Crystal & System & Theory & Remark & Minimum log10 ratio of the uptake rate on W(110) to that on SiO₂ at 150 °C & Minimum log10 ratio of the uptake rate on W(110) to that on SiO₂ at 250 °C & Minimum log10 ratio of the uptake rate on W(110) to that on SiO₂ at 350 °C & Upper bound on log10 of the uptake-rate ratio, W(110) to SiO₂, at 150 °C & Upper bound on log10 of the uptake-rate ratio, W(110) to SiO₂, at 250 °C & Upper bound on log10 of the uptake-rate ratio, W(110) to SiO₂, at 350 °C \\
\hline
clean W(110) surface versus an a-SiO₂ surface with 4.1 OH groups per nm² & initial uptake of tricarbonyl(1,3-cyclohexadiene)ruthenium with no inhibitor, partial pressure of the precursor: 10 Pa & transition-state theory on r2SCAN+rVV10 (no better than guessing on published processes) & this method missed its lab check on sticking probabilities; first steps on ideal surfaces, not a film's selectivity; one patch of a glass that a learned potential made; the limits are for a further step that takes 1 s or no time; the slab has a lower form; this approach missed its lab check on selectivity; uptake on SiO2 may be too low; uptake on W(110) may be too high & 4.6 & 4.8 & 4.9 & 12.4 & 13.5 & 12.0 \\